Computed values

Crystal; System; Theory; Remark; Shortest bond length Hf-O [Å]; Longest bond length Hf-O [Å]; Bond length Hf-I (to the adsorbate) [Å]
hydroxylated (-111) surface of monoclinic HfO2 with 2.3 terminal and 2.3 bridging OH groups per nm²; "surface Hf atom (bonded to 6 O, and to I of the adsorbate; 1.6 Å below the adsorbate-free surface's top heavy atom; one of 3 alike) beside intact adsorbed TiI4, coverage 0.76 per nm²"; r²SCAN+rVV10; a bond of the surface opens; 2.02; 2.21; 3.39